First-principles data

crystal & space group & case & method & remark & result \\
\hline
Mn1 Nb2 Ru1 & Fm-3m & - & HSE12 & - & mean Fermi velocity 5.708 10⁵ m/s; shear modulus (Hill average) 119.0 GPa; Young's modulus (Hill average) 308.4 GPa; elastic constant C11 435.1 GPa; elastic constant C12 160.5 GPa; elastic constant C44 108.1 GPa \\
Ru3Si & Fm-3m & on the lattice of Fe3Si & r2SCAN meta-GGA & without LO-TO splitting & top optical phonon 375 cm-1 \\
Hf1 Y1 Zn2 & P4/mmm & - & DFT (PBEsol) & - & lowest optical phonon at the zone centre (negative if imaginary) 103.7 cm⁻¹; resistivity from phonons at 300 K (in the basal plane) 44.08 μΩ cm; resistivity from phonons at 300 K (along c) 98.79 μΩ cm; electron-phonon coupling constant λ 0.373; electrons' mean free path at 300 K 3.601 nm \\
CaAu2Si & R-3m & on the lattice of CaCu2Si & r2SCAN meta-GGA & - & mean distance to the nearest neighbour 2.588 Å; mean distance from the Au site to its 6 nearest neighbours 2.652 Å \\
Mo1 Nb1 & Fd-3m & - & HSE06 hybrid DFT & doubtful: it includes the strain energy of another functional's geometry & energy of formation -0.09 eV/atom \\
Mo1 O6 Ta1 V2 & R3 & at a pressure of 2.5 GPa & HSE06 hybrid DFT & doubtful & volume 11.0 Å³/atom \\
In1 K1 O2 & P6_3/mmc & under biaxial strain of +2% in the (11-20) plane, other dimensions fixed & HSE06 hybrid DFT & - & computed band gap 3.43 eV \\
Cu4 Ge1 Hg2 S8 Si1 & Pm & - & SevenNet-l3i5 (machine-learned potential) & - & lowest optical phonon at the zone centre (negative if imaginary) 35.10 cm⁻¹ \\
InAl5N4P2 & R3 & - & PET-OMat-S (machine-learned potential) & - & volume 15.3 Å³/atom \\
Ba2 Mn2 O8 Sr1 & R-3m & under biaxial strain of +1.5% in the (0001) plane, other dimensions fixed & DFT (PBEsol) & - & net moment 0.31 μB/atom \\
Mg2GaPN4 & Pmn21 & - & DFT-LDA & - & volume 10.9 Å³/atom \\
Ge1 Ni1 Ti1 & Pnma & (001)-plane biaxial strain: +0.75% & HISS & - & computed band gap 0.00 eV \\